Simulation summary

1. CrAu5 in Cmmm: r²SCAN+rVV10 mass density 16.93 g cm⁻³, E_hull (compound itself excluded from the hull) 12 meV per atom, cohesive energy (E_coh) 3.80 eV per atom, N(E_F) 0.25 per eV per atom
2. magnesium nickel oxide (Mg₃NiO₄) in Pm3̄m: r²SCAN+U r2SCAN+U BTE phonon MFP at 50% thermal conductivity accumulation at room temperature 197.4 nm, four-phonon contribution to the total scattering rate of heat-carrying phonons at room temperature (BTE, r2SCAN+U) 5.8 %, enhancement of lattice thermal conductivity by isotopic purification at room temperature (r2SCAN+U) 5.51 %